Simulation summary

Within r2SCAN+rVV10, CuAu3(100) (Pm-3m) on SrO(100) (Fm-3m) (remark: this method failed a lab check: work of separation) is found to have a work of separation of 1.29 J/m².
a CdO(100) (Fm-3m)/ScNbO4(11-1) (P2/c) stack was studied in r2SCAN+rVV10 with HSE06 band edges, where its valence band step from ScNbO4 to CdO equals 0.603 eV and its conduction band step from ScNbO4 to CdO equals -3.66 eV.